Sr7MgMn4Fe4O24 (space group R3m) by r²SCAN => energy of formation -2.36 eV/atom
gallium antimonate (space group Cmmm) by HSE => computed least direct gap 3.16 eV, computed band gap with spin-orbit coupling 3.16 eV, density 6.58 g/cm³, energy above competing phases -99 meV/atom; vs measured: GaSbO4 (tetragonal, P42/mnm): density = 6.57 g/cm³
Ag2BeGeSe4 (space group I-4), neutral Ag monovacancy (VAg), Ag-rich conditions by r²SCAN => defect formation energy 0.68 eV
Mg8Hg3RuS12 (space group P1) by r²SCAN => volume 23.1 Å³/atom
Pt6Si5 (space group P21/m) by r²SCAN+rVV10 => computed band gap 0.00 eV
Ba16PbCo15O48 (space group P-1) by r²SCAN+U => shear modulus 24 GPa, Young's modulus 66 GPa
Mg2V3O8 (space group P63mc) by r²SCAN+U (remark: the magnetic order is undecided) => net moment 0.23 μB/atom
TiTa2B4(112) surface (space group Immm) by r²SCAN (remark: on (112), with the saddle 0.40 eV below the gas) => barrier to splitting gaseous H2 in r2SCAN 0 eV
ZrNiIr (space group Imma) by r²SCAN => bulk modulus 224 GPa
orthorhombic lanthanum scandium oxide (space group Pnma) by r²SCAN+U, at the excited state's structure => depth of Ce³⁺'s 5d level below the conduction band 0.11 eV
antiperovskite La3AlN(110) surface (space group Pm-3m) by r²SCAN+rVV10 => work function 2.29 eV
HfNiBi (space group F-43m), nonmagnetic calculation by r²SCAN => energy of formation -0.23 eV/atom